Simulation summary

DFT-PBEsol gives the zirconium adatom on the silicon-terminated (130) face of C49-phase ZrSi2 (ideal surface with the energetically preferred termination) (remark: the same calculation in r2SCAN missed its lab check on pure metals' adatoms; its lowest form is Si vacancy plus Si adatom plus Zr adatom; a lower path may exist; may depend on the cell's size; uses lower magnetic states in which it wasn't relaxed; this ideal face wouldn't be stable in equilibrium) a height of the saddle point above the unreconstructed defect for motion across [001] of 2.45 eV.